Simulation summary

Q: What does HSE06 hybrid DFT give for boron substituting for carbon with added hydrogen close to the interface of SiO2 with the (0001) and (000-1) faces of 4H-SiC (at a depth of 1.3 Å in 4H-SiC, measured from interface 1 between its Si face (0001) and SiO2) (remark: one site in one model; includes a wider rearrangement of the stack; its depth differs with its charge; not checked against measurements)?
A: The dissociation energy for release of a free H atom, defect charge q = +1 in both initial and final states is 4.19 eV.

Q: What does r2SCAN+rVV10 give for an O dangling bond (backed by one Si) with added H near the interface of amorphous SiO2 on monolayer MoS2 (2.4 Å into the a-SiO2 from interface 2) (remark: one site in one model; a lower structure may be missing; the same calculation in HSE06 missed its lab check)?
A: The dissociation energy for release of a free H atom, defect charge q = 0 in both initial and final states is 5.44 eV, the binding energy (positive if bound) relative to a free H atom, Fermi level at the VBM of monolayer MoS2 is 5.44 eV, the ΔEb (positive if bound) vs. a free H atom, EF = (E_VBM + E_CBM)/2 of monolayer MoS2 is 4.81 eV and the passivation energy relative to a free H atom (positive for binding), EF at the conduction-band edge of monolayer MoS2 is 3.94 eV.

Task: estimate the HISS result for P occupying a lattice site of Si with additional H near the interface between a film of Si4O5N2 and its Si(001) substrate (at a depth of 3.5 Å in the Si from interface 1) (remark: one site in one model; its depth differs with its charge; not checked against measurements).
Answer: energy required to remove H as a free atom with EF at the top of the Si valence band 1.86 eV, BE relative to gas-phase atomic H (EF = (EC + EV)/2 of Si, positive = favorable binding) 1.48 eV and BE relative to gas-phase atomic H (EC − EF = 0 in Si, positive = favorable binding) 2.18 eV

Q: What does HSE06 hybrid DFT give for a near-interface V_Ga-H defect at SiO2 on the polar faces of GaN (d = 3.3 Å into GaN, interface 1: Ga-polar GaN(0001)/SiO2) (remark: one site in one model; the defect moves or rebonds away from this site; an unsure charge correction; not checked against measurements)?
A: The dissociation energy for release of a free H atom, defect charge q = +4 in both initial and final states is 4.42 eV and the energy gain upon attaching an isolated hydrogen atom with the electron chemical potential at the VBM of GaN is 4.21 eV.

Q: What does r2SCAN meta-GGA give for C_O + H near the interface of amorphous SiO2 on amorphous InGaZnO4 (1.7 Å into the a-InGaZnO4 from interface 1) (remark: one site in one model; includes a wider rearrangement of the stack; an unsure charge correction; its depth differs with its charge; the passivant doesn't stay bonded at the defect; a nearby site is lower; a lower state of another sort isn't counted; not checked against measurements)?
A: The energy required to remove the H atom to a free atom, with the Fermi level at the VBM of amorphous InGaZnO4 is 4.37 eV, the energy gain on capture of a free H atom (positive if bound), Fermi level at the centre of the a-InGaZnO4 gap is 3.61 eV and the binding energy of H relative to a free H atom (positive if bound), Fermi level at the CBM of amorphous InGaZnO4 is 2.86 eV.

Task: estimate the r2SCAN meta-GGA result for a V_N–H pair near the Al2O3/GaN(0001) heterointerface (d = 1.5 Å into GaN, interface 1: Ga-polar GaN(0001)/Al2O3) (remark: one site in one model; includes a wider rearrangement of the stack; its depth differs with its charge; not checked against measurements).
Answer: dissociation energy for release of a free H atom, defect charge q = 0 in both initial and final states 2.59 eV, dissociation energy for release of a free H atom, defect charge q = -1 in both initial and final states 1.89 eV and dissociation energy for release of a free H atom, defect charge q = -2 in both initial and final states 2.47 eV